Simulation summary

Q: What does r2SCAN+rVV10 give for BeGeN2 [#26]?
A: The lattice thermal conductivity along a at 300 K by the Boltzmann equation in r2SCAN is 134.73 W/(m K), the lattice thermal conductivity along b at 300 K by the Boltzmann equation in r2SCAN is 69.71 W/(m K), the lattice thermal conductivity along c at 300 K by the Boltzmann equation in r2SCAN is 72.57 W/(m K), the free path beyond which half of the heat is carried at 300 K by the Boltzmann equation in r2SCAN is 211.5 nm, the mean lattice thermal conductivity with one isotope of each element at 300 K by the Boltzmann equation in r2SCAN is 116.10 W/(m K) and the share of the heat-carrying phonons' scattering that is by four-phonon collisions at 300 K by the Boltzmann equation in r2SCAN is 1.0 %.

Q: What does r2SCAN+rVV10 give for Al2Si4O10(O2) [P-1]?
A: The lattice thermal conductivity along a at 300 K by the Boltzmann equation in r2SCAN is 26.86 W/(m K), the lattice thermal conductivity along b at 300 K by the Boltzmann equation in r2SCAN is 27.53 W/(m K), the lattice thermal conductivity along c at 300 K by the Boltzmann equation in r2SCAN is 3.12 W/(m K), the free path beyond which half of the heat is carried at 300 K by the Boltzmann equation in r2SCAN is 38.6 nm, the mean lattice thermal conductivity with one isotope of each element at 300 K by the Boltzmann equation in r2SCAN is 19.81 W/(m K) and the share of the heat-carrying phonons' scattering that is by four-phonon collisions at 300 K by the Boltzmann equation in r2SCAN is 8.2 %.

Task: estimate the DFT (r2SCAN) result for Tl2Ag2HgZn3As4Se12 [#1].
Answer: lattice thermal conductivity along a at 300 K by the Boltzmann equation in r2SCAN 0.29 W/(m K), lattice thermal conductivity along b at 300 K by the Boltzmann equation in r2SCAN 0.29 W/(m K), lattice thermal conductivity along c at 300 K by the Boltzmann equation in r2SCAN 0.28 W/(m K), free path beyond which half of the heat is carried at 300 K by the Boltzmann equation in r2SCAN 2.6 nm, mean lattice thermal conductivity with one isotope of each element at 300 K by the Boltzmann equation in r2SCAN 0.29 W/(m K) and share of the heat-carrying phonons' scattering that is by four-phonon collisions at 300 K by the Boltzmann equation in r2SCAN 20.3 %

Q: What does DFT (r2SCAN) give for Cu2SiSe2S [#36]?
A: The lattice thermal conductivity along a at 300 K by the Boltzmann equation in r2SCAN is 3.96 W/(m K), the lattice thermal conductivity along b at 300 K by the Boltzmann equation in r2SCAN is 3.95 W/(m K), the lattice thermal conductivity along c at 300 K by the Boltzmann equation in r2SCAN is 4.67 W/(m K), the free path beyond which half of the heat is carried at 300 K by the Boltzmann equation in r2SCAN is 193.0 nm, the mean lattice thermal conductivity with one isotope of each element at 300 K by the Boltzmann equation in r2SCAN is 4.22 W/(m K) and the share of the heat-carrying phonons' scattering that is by four-phonon collisions in r2SCAN at 300 K is 14 %.

Task: estimate the r2SCAN+rVV10 result for InSiSe3 [#162].
Answer: lattice thermal conductivity along a at 300 K by the Boltzmann equation in r2SCAN 4.26 W/(m K), lattice thermal conductivity along b at 300 K by the Boltzmann equation in r2SCAN 4.26 W/(m K), lattice thermal conductivity along c at 300 K by the Boltzmann equation in r2SCAN 1.54 W/(m K), free path beyond which half of the heat is carried at 300 K by the Boltzmann equation in r2SCAN 53.2 nm, mean lattice thermal conductivity with one isotope of each element at 300 K by the Boltzmann equation in r2SCAN 3.39 W/(m K) and share of the heat-carrying phonons' scattering that is by four-phonon collisions at 300 K by the Boltzmann equation in r2SCAN 5.3 %

Task: estimate the r2SCAN+rVV10 result for OsAsS [#61].
Answer: lattice thermal conductivity along a at 300 K by the Boltzmann equation in r2SCAN 29.53 W/(m K), lattice thermal conductivity along b at 300 K by the Boltzmann equation in r2SCAN 31.93 W/(m K), lattice thermal conductivity along c at 300 K by the Boltzmann equation in r2SCAN 27.82 W/(m K), free path beyond which half of the heat is carried at 300 K by the Boltzmann equation in r2SCAN 154.6 nm, mean lattice thermal conductivity with one isotope of each element at 300 K by the Boltzmann equation in r2SCAN 30.40 W/(m K) and share of the heat-carrying phonons' scattering that is by four-phonon collisions at 300 K by the Boltzmann equation in r2SCAN 1.2 %

Q: What does DFT (r2SCAN) give for Cu2CdGeTe2S2 [#5]?
A: The lattice thermal conductivity along a at 300 K by the Boltzmann equation in r2SCAN is 3.66 W/(m K), the lattice thermal conductivity along b at 300 K by the Boltzmann equation in r2SCAN is 3.78 W/(m K), the lattice thermal conductivity along c at 300 K by the Boltzmann equation in r2SCAN is 3.75 W/(m K), the free path beyond which half of the heat is carried at 300 K by the Boltzmann equation in r2SCAN is 115.0 nm, the mean lattice thermal conductivity with one isotope of each element at 300 K by the Boltzmann equation in r2SCAN is 3.70 W/(m K) and the share of the heat-carrying phonons' scattering that is by four-phonon collisions at 300 K by the Boltzmann equation in r2SCAN is 14.1 %.

Task: estimate the DFT (r2SCAN) result for RbB2AsO6 [#148].
Answer: lattice thermal conductivity along a at 300 K by the Boltzmann equation in r2SCAN 11.95 W/(m K), lattice thermal conductivity along b at 300 K by the Boltzmann equation in r2SCAN 11.95 W/(m K), lattice thermal conductivity along c at 300 K by the Boltzmann equation in r2SCAN 2.40 W/(m K), free path beyond which half of the heat is carried at 300 K by the Boltzmann equation in r2SCAN 22.1 nm, mean lattice thermal conductivity with one isotope of each element at 300 K by the Boltzmann equation in r2SCAN 8.90 W/(m K) and share of the heat-carrying phonons' scattering that is by four-phonon collisions at 300 K by the Boltzmann equation in r2SCAN 9.5 %

Task: estimate the DFT (r2SCAN) result for ZnSiAsP [I212121].
Answer: lattice thermal conductivity along a at 300 K by the Boltzmann equation in r2SCAN 20.62 W/(m K), lattice thermal conductivity along b at 300 K by the Boltzmann equation in r2SCAN 20.12 W/(m K), lattice thermal conductivity along c at 300 K by the Boltzmann equation in r2SCAN 19.06 W/(m K), free path beyond which half of the heat is carried at 300 K by the Boltzmann equation in r2SCAN 302.5 nm, mean lattice thermal conductivity with one isotope of each element at 300 K by the Boltzmann equation in r2SCAN 20.62 W/(m K) and share of the heat-carrying phonons' scattering that is by four-phonon collisions at 300 K by the Boltzmann equation in r2SCAN 6.4 %

Q: What does DFT (r2SCAN) give for IrBO3 [#182]?
A: The lattice thermal conductivity along a at 300 K by the Boltzmann equation in r2SCAN is 47.88 W/(m K), the lattice thermal conductivity along b at 300 K by the Boltzmann equation in r2SCAN is 47.88 W/(m K), the lattice thermal conductivity along c at 300 K by the Boltzmann equation in r2SCAN is 54.39 W/(m K), the free path beyond which half of the heat is carried at 300 K by the Boltzmann equation in r2SCAN is 179.9 nm, the mean lattice thermal conductivity with one isotope of each element at 300 K by the Boltzmann equation in r2SCAN is 50.60 W/(m K) and the share of the heat-carrying phonons' scattering that is by four-phonon collisions at 300 K by the Boltzmann equation in r2SCAN is 1.9 %.

Task: estimate the DFT (r2SCAN) result for ZnGaGeN3 [Pna21].
Answer: lattice thermal conductivity along a at 300 K by the Boltzmann equation in r2SCAN 60.44 W/(m K), lattice thermal conductivity along b at 300 K by the Boltzmann equation in r2SCAN 68.97 W/(m K), lattice thermal conductivity along c at 300 K by the Boltzmann equation in r2SCAN 78.03 W/(m K), free path beyond which half of the heat is carried at 300 K by the Boltzmann equation in r2SCAN 582.2 nm, mean lattice thermal conductivity with one isotope of each element at 300 K by the Boltzmann equation in r2SCAN 74.53 W/(m K) and share of the heat-carrying phonons' scattering that is by four-phonon collisions at 300 K by the Boltzmann equation in r2SCAN 3.4 %

Task: estimate the r2SCAN+rVV10 result for Si8BC8P [#156] (remark: without scattering by electrons).
Answer: lattice thermal conductivity along a at 300 K by the Boltzmann equation in r2SCAN 375.61 W/(m K), lattice thermal conductivity along b at 300 K by the Boltzmann equation in r2SCAN 375.61 W/(m K), lattice thermal conductivity along c at 300 K by the Boltzmann equation in r2SCAN 263.79 W/(m K), mean lattice thermal conductivity with one isotope of each element at 300 K by the Boltzmann equation in r2SCAN 380.54 W/(m K) and lattice thermal conductivity in its best direction at 300 K by the Boltzmann equation in r2SCAN 375.61 W/(m K)